Simulation summary

Formula  Symmetry  Case  Functional  Remark  Result
monoclinic BiPdBaSb  P21/m  -  HISS  -  electronic density of states near the Fermi level (within about 0.4 eV) 0.315 states/eV per atom
triclinic Au2SnF8  P-1  two-dimensional crystal, 1 layer thick  LDA  doubtful  directionally averaged hole effective mass (harmonic mean) 7.505 m0
V6MnIn  Pm-3  neutral V-on-Mn antisite, 32-atom cell, from the pure elements  MS-PBEl  doubtful: it includes the strain energy of another functional's geometry  E_f 0.17 eV
B11 AuTi  P4/nmm  -  HISS  -  electronic density of states near the Fermi level (within about 0.4 eV) 0.350 states/eV per atom
hexagonal Ga3PdMg2  P63/mmc  -  r2SCAN+D3(BJ)  doubtful  electronic density of states near the Fermi level (within about 0.4 eV) 0.258 states/eV per atom
(001)-oriented orthorhombic Al5Fe surface  Pmma  13.9-Å-thick slab  HSE06  -  electron work function 4.37 eV
(101)-oriented tetragonal Ag2Gd surface  I4/mmm  13.7-Å-thick slab  PBEsol  -  net magnetization 2.38 Bohr magnetons per atom
(10-10)-oriented rhombohedral Al2W3Ti3 surface  R32  10.2-Å-thick slab  BEEF-vdW  -  electron work function 4.17 eV
cubic Al3MnLa  Pm-3m  -  PET-OMat-S (machine-learned potential)  -  bulk modulus 84 GPa
monoclinic Sc2YN3  P21/m  -  HSE06  -  calculated largest gap near EF 0.969 eV; calculated E_LUMO − E_HOMO 0.969 eV
tetragonal Ag5Pt4  I4/mmm  -  PBEsol  -  electronic density of states near the Fermi level (within about 0.4 eV) 0.717 states/eV per atom
(001)-oriented orthorhombic ZnAg6Au5 surface  Immm  6.0-Å-thick slab  r2SCAN+D4  doubtful  electronic density of states near the Fermi level (within about 0.2 eV) 0.306 states/eV per atom